Calculated properties

Q: What does r²SCAN ΔSCF on HSE06 geometries give for a Ge atom (bonded to 4 Si at 2.40 to 2.60 Å; 2.2 Å from the defect's centre; 0.9 Å into the Si0.5Ge0.5 from the interface) at a Si vacancy (charge -2; 2.1 Å into the Si0.5Ge0.5 from the interface) in a stack of pseudomorphic Si0.5Ge0.5 on Si(001) (remark: atoms' shifts narrowly missed their lab check; one small model of the interface)?
A: The EB(Ge 2p, with defect) − EB(Ge 2p, same atom without defect) is -0.83 eV.